Simulation summary

According to ωB97M-V without VV10//ωB97X-D3(BJ), gaseous Mg(iPr)2 (name: diisopropylmagnesium) (remark: not checked against measurements) has a mean static electronic polarizability ⟨α⟩ of 16.2 Å^3.

At the PBEsol level, CdTe [F-43m] (in uniaxial strain normal to (100), lateral lattice held) shows a σ_true (tension, ε = 18%) of 7.41 GPa, a σ_true (tension, ε = 21%) of 8.25 GPa and a σ_true (tension, ε = 24%) of 8.98 GPa.